1. Mn₄BC [I422]: PET-OMat-S (machine-learned potential) (remark: doubtful: the cell and its end members may not have kept one structure) ΔE_mix vs. I4/mcm Mn₂B and I4/mcm Mn₂C 23.18 meV per atom